IrSi (Pnma), S hopping between interstitial positions, pathway passes through substitutional S on the Si site, with the Si atom kicked out by PBEsol on rescaled r2SCAN geometries (remark: not checked against measurements) → Em in the (100) plane (w/o ZPE) 1.67 eV, diffusion barrier in the (100) plane with r2SCAN zero-point correction 1.63 eV